Simulation summary

Calculations on gaseous Cu(C8H14NO)2 (C8H14NO has SMILES CC([O-])=CC(C)=NC(C)C) (from the crystal with space group C2/c, 2 formula units per primitive cell) with rev-vdW-DF2 yield a magnitude of the molecular dipole of 1.77 D, a minimum harmonic wave number of 30 cm^-1, a d$_{avg}$(Cu–O) of 1.944 angstrom and a d$_{avg}$(Cu–N) of 1.963 angstrom.